When negative charge carriers (e⁻) in Ag₂MgSiSe₃S (No. 8) is calculated with r²SCAN with spin–orbit coupling, the peak relaxation-time-normalized power factor at 300 K is 1.8 ×10¹⁰ W/(m K² s), the peak relaxation-time-normalized power factor at 600 K is 4.8 ×10¹⁰ W/(m K² s) and the peak relaxation-time-normalized power factor at 900 K is 8.5 ×10¹⁰ W/(m K² s).
When hole transport in ErAgPb (No. 189) is calculated with HSE06, the peak relaxation-time-normalized power factor at 300 K is 5.3 ×10¹⁰ W/(m K² s), the peak relaxation-time-normalized power factor at 600 K is 12 ×10¹⁰ W/(m K² s) and the peak relaxation-time-normalized power factor at 900 K is 17 ×10¹⁰ W/(m K² s).
We ran HSE06 with spin–orbit coupling on hole transport in LaBN₂ (No. 2) and found that its peak relaxation-time-normalized power factor at 300 K is 11 ×10¹⁰ W/(m K² s), its peak relaxation-time-normalized power factor at 600 K is 18 ×10¹⁰ W/(m K² s) and its peak relaxation-time-normalized power factor at 900 K is 22 ×10¹⁰ W/(m K² s).
We ran HSE06 with spin–orbit coupling on negative charge carriers (e⁻) in Sr₂Mg₂As₃ (No. 12) and found that its peak relaxation-time-normalized power factor at 300 K is 8.2 ×10¹⁰ W/(m K² s), its peak relaxation-time-normalized power factor at 600 K is 14 ×10¹⁰ W/(m K² s) and its peak relaxation-time-normalized power factor at 900 K is 16 ×10¹⁰ W/(m K² s).
When hole transport in SrZrSi₃O₉ (No. 188) is calculated with HSE06 with spin–orbit coupling, the peak relaxation-time-normalized power factor at 300 K is 13 ×10¹⁰ W/(m K² s), the peak relaxation-time-normalized power factor at 600 K is 24 ×10¹⁰ W/(m K² s) and the peak relaxation-time-normalized power factor at 900 K is 28 ×10¹⁰ W/(m K² s).
We ran r²SCAN with spin–orbit coupling on holes in Cu2ZnSiTe3S (Cm) (remark: The undoped crystal's own electrons and holes change the coefficient by 10 μV/K or more up to 10¹⁸ per cm³ at 600 K and up to 10¹⁹ at 900 K, and the second set's often at heavier doping and lower temperature too. Those values, of which some even have their sign reversed, hang on the gap, and on giving electrons and holes the same relaxation time. r2SCAN usually makes a gap too narrow. HSE06 gives these bands a gap of 1.02 eV) and found that its peak relaxation-time-normalized power factor at 300 K is 13 ×10¹⁰ W/(m K² s), its peak relaxation-time-normalized power factor at 600 K is 37 ×10¹⁰ W/(m K² s) and its peak relaxation-time-normalized power factor at 900 K is 60 ×10¹⁰ W/(m K² s).
We ran HSE06 with spin–orbit coupling on electrons in FeRuP4 (P2/m) and found that its peak relaxation-time-normalized power factor at 300 K is 8.5 ×10¹⁰ W/(m K² s), its peak relaxation-time-normalized power factor at 600 K is 24 ×10¹⁰ W/(m K² s) and its peak relaxation-time-normalized power factor at 900 K is 48 ×10¹⁰ W/(m K² s).
We ran HSE06 with spin–orbit coupling on negative charge carriers (e⁻) in Sr₂ZnN₂ (No. 139) and found that its peak relaxation-time-normalized power factor at 300 K is 22 ×10¹⁰ W/(m K² s), its peak relaxation-time-normalized power factor at 600 K is 60 ×10¹⁰ W/(m K² s) and its peak relaxation-time-normalized power factor at 900 K is 93 ×10¹⁰ W/(m K² s).
When negative charge carriers (e⁻) in Li₂CaSiO₄ (lithium calcium silicate) (No. 121) is calculated with r²SCAN with spin–orbit coupling, the peak relaxation-time-normalized power factor at 300 K is 2.9 ×10¹⁰ W/(m K² s), the peak relaxation-time-normalized power factor at 600 K is 8.0 ×10¹⁰ W/(m K² s) and the peak relaxation-time-normalized power factor at 900 K is 18 ×10¹⁰ W/(m K² s).
When hole transport in AgSbS (No. 62) is calculated with r²SCAN with spin–orbit coupling (remark: The undoped crystal's own electrons and holes change the coefficient by 10 μV/K or more up to 10¹⁸ per cm³ at 300 K, up to 10¹⁹ at 600 K and up to 10²⁰ at 900 K, and the second set's often at heavier doping and lower temperature too. Those values, of which some even have their sign reversed, hang on the gap, and on giving electrons and holes the same relaxation time. r2SCAN usually makes a gap too narrow. HSE06 gives these bands a gap of 0.70 eV), the largest ratio of power factor to scattering time at 300 K with a thermopower of at least 100 μV/K in magnitude is 2.9 ×10¹⁰ W/(m K² s) and the largest ratio of power factor to scattering time at 600 K with a thermopower of at least 100 μV/K in magnitude is 20 ×10¹⁰ W/(m K² s).
When hole transport in La₃AuO₆ (No. 10) is calculated with HSE06 with spin–orbit coupling, the peak relaxation-time-normalized power factor at 300 K is 14 ×10¹⁰ W/(m K² s), the peak relaxation-time-normalized power factor at 600 K is 22 ×10¹⁰ W/(m K² s) and the peak relaxation-time-normalized power factor at 900 K is 24 ×10¹⁰ W/(m K² s).
When electrons in MgBe2P2 (P-3m1) is calculated with HSE06 with spin–orbit coupling, the peak relaxation-time-normalized power factor at 300 K is 4.8 ×10¹⁰ W/(m K² s), the peak relaxation-time-normalized power factor at 600 K is 13 ×10¹⁰ W/(m K² s) and the peak relaxation-time-normalized power factor at 900 K is 27 ×10¹⁰ W/(m K² s).
When hole transport in Ba₃Sc₂TeO₉ (No. 186) is calculated with r²SCAN with spin–orbit coupling, the peak relaxation-time-normalized power factor at 300 K is 10 ×10¹⁰ W/(m K² s), the peak relaxation-time-normalized power factor at 600 K is 22 ×10¹⁰ W/(m K² s) and the peak relaxation-time-normalized power factor at 900 K is 28 ×10¹⁰ W/(m K² s).
We ran HSE06 with spin–orbit coupling on hole transport in Zn₃Al₂S₆ (No. 146) and found that its peak relaxation-time-normalized power factor at 300 K is 11 ×10¹⁰ W/(m K² s), its peak relaxation-time-normalized power factor at 600 K is 23 ×10¹⁰ W/(m K² s) and its peak relaxation-time-normalized power factor at 900 K is 33 ×10¹⁰ W/(m K² s).
When negative charge carriers (e⁻) in chalcopyrite magnesium germanium arsenide is calculated with r²SCAN with spin–orbit coupling, the peak relaxation-time-normalized power factor at 300 K is 23 ×10¹⁰ W/(m K² s), the peak relaxation-time-normalized power factor at 600 K is 60 ×10¹⁰ W/(m K² s) and the peak relaxation-time-normalized power factor at 900 K is 88 ×10¹⁰ W/(m K² s).
We ran HSE06 with spin–orbit coupling on hole transport in AlVO₄ (aluminum vanadate) (No. 20) and found that its peak relaxation-time-normalized power factor at 300 K is 40 ×10¹⁰ W/(m K² s), its peak relaxation-time-normalized power factor at 600 K is 61 ×10¹⁰ W/(m K² s) and its peak relaxation-time-normalized power factor at 900 K is 68 ×10¹⁰ W/(m K² s).
We ran HSE06 with spin–orbit coupling on holes in Na5GaGe2 (P21/m) and found that its peak relaxation-time-normalized power factor at 300 K is 12 ×10¹⁰ W/(m K² s), its peak relaxation-time-normalized power factor at 600 K is 35 ×10¹⁰ W/(m K² s) and its peak relaxation-time-normalized power factor at 900 K is 50 ×10¹⁰ W/(m K² s).
We ran HSE06 with spin–orbit coupling on hole transport in SnS (tin monosulfide) (No. 2) and found that its peak relaxation-time-normalized power factor at 300 K is 6.5 ×10¹⁰ W/(m K² s), its peak relaxation-time-normalized power factor at 600 K is 20 ×10¹⁰ W/(m K² s) and its peak relaxation-time-normalized power factor at 900 K is 33 ×10¹⁰ W/(m K² s).
When hole transport in Ga₃PTe₃ (No. 8) is calculated with HSE06 with spin–orbit coupling, the largest ratio of power factor to scattering time at 300 K with a thermopower of at least 100 μV/K in magnitude is 7.1 ×10¹⁰ W/(m K² s).
We ran r²SCAN with spin–orbit coupling on negative charge carriers (e⁻) in La₄N₂S₃ (No. 12) and found that its peak relaxation-time-normalized power factor at 300 K is 8.0 ×10¹⁰ W/(m K² s), its peak relaxation-time-normalized power factor at 600 K is 16 ×10¹⁰ W/(m K² s) and its peak relaxation-time-normalized power factor at 900 K is 23 ×10¹⁰ W/(m K² s).
When negative charge carriers (e⁻) in CaAl₄O₇ (calcium dialuminate) (No. 15) is calculated with r²SCAN with spin–orbit coupling, the peak relaxation-time-normalized power factor at 300 K is 2.8 ×10¹⁰ W/(m K² s), the peak relaxation-time-normalized power factor at 600 K is 7.7 ×10¹⁰ W/(m K² s) and the peak relaxation-time-normalized power factor at 900 K is 14 ×10¹⁰ W/(m K² s).
When holes in Ag3NbS4 (P-43m) is calculated with r²SCAN with spin–orbit coupling, the peak relaxation-time-normalized power factor at 300 K is 16 ×10¹⁰ W/(m K² s), the peak relaxation-time-normalized power factor at 600 K is 40 ×10¹⁰ W/(m K² s) and the peak relaxation-time-normalized power factor at 900 K is 58 ×10¹⁰ W/(m K² s).
We ran r²SCAN with spin–orbit coupling on negative charge carriers (e⁻) in MgP₂ (No. 64) and found that its peak relaxation-time-normalized power factor at 300 K is 6.7 ×10¹⁰ W/(m K² s), its peak relaxation-time-normalized power factor at 600 K is 25 ×10¹⁰ W/(m K² s) and its peak relaxation-time-normalized power factor at 900 K is 51 ×10¹⁰ W/(m K² s).
We ran HSE06 with spin–orbit coupling on electrons in MgCd3Te4 (P-43m) and found that its peak relaxation-time-normalized power factor at 300 K is 1.4 ×10¹⁰ W/(m K² s), its peak relaxation-time-normalized power factor at 600 K is 3.8 ×10¹⁰ W/(m K² s) and its peak relaxation-time-normalized power factor at 900 K is 6.9 ×10¹⁰ W/(m K² s).